formula  system  functional  remark  surface binding energy of the adsorbate, Eb (negative if bound) [eV]
atomic I adsorbed on Ru(0001) precovered with 1.3 PhEt per nm²  1.59 nm² cell, PhEt: ethylbenzene  r2SCAN+rVV10//rev-vdW-DF2  the same calculation in rev-vdW-DF2 missed its lab check on clean surfaces  -3.74